compound & symmetry & theory & remark & result \\
\hline
orthorhombic ZnSiN2 & Pna21 & r²SCAN & - & magnetic moment per atom 0.00 μ_B/atom \\
F-43m GaAs(100) on P21/c ZnAs2(100) & - & r²SCAN+rVV10 & - & ideal work of separation 1.15 J/m²; minimum distance across the interface d$_{min}$ 2.41 angstrom; interface dipole potential 1.07 eV \\
tetragonal Cu2ZnGeS4(001) on top of cubic Si(110), lattice match 3 & - & r²SCAN+rVV10 with HSE06 band edges & - & valence band offset (Cu$_2$ZnGeS$_4$ relative to Si) 0.000194 eV; conduction band offset (Cu$_2$ZnGeS$_4$ relative to Si) 0.546 eV \\
Mg(10$\bar{1}$1) (P6$_3$/mmc) on top of Ge$_3$N$_4$(10$\bar{1}$0) (P31c) & - & r²SCAN+rVV10 & this method failed a lab check: work of separation & ideal work of separation 2.83 J/m² \\
GeAsSe(001) (Pnna) deposited on SrCO$_3$(101) (Pnma) & - & r²SCAN+rVV10 with HSE06 band edges & - & valence band offset (GeAsSe relative to SrCO$_3$) 0.915 eV; conduction band offset (GeAsSe relative to SrCO$_3$) -3.21 eV \\
Pt(111) (Fm$\bar{3}$m)/BaSe(100) (Fm$\bar{3}$m) interface & - & r²SCAN+rVV10 with HSE06 band edges & this method failed a lab check: a barrier's change between two metals on one substrate & Schottky barrier Φ$_n$ 1.11 eV; Schottky barrier Φ$_p$ 1.56 eV \\
Pnma PtSi(011) on Pnma PtGe(011) & - & r²SCAN+rVV10 & - & ideal work of separation 2.69 J/m²; minimum distance across the interface d$_{min}$ 2.42 angstrom; contact potential difference 0.131 eV \\
Sr$_2$ZnN$_2$(001) (I4/mmm) deposited on MoS$_2$(0001) (P6$_3$/mmc) & - & r²SCAN+rVV10 with HSE06 band edges & - & valence band offset (Sr$_2$ZnN$_2$ relative to MoS$_2$) 0.691 eV; conduction band offset (Sr$_2$ZnN$_2$ relative to MoS$_2$) 0.866 eV \\